First-principles data

* PbTi$_2$SnO$_6$ (Fm$\bar{3}$m): PET-OMat-S (machine-learned potential) bulk modulus 169 GPa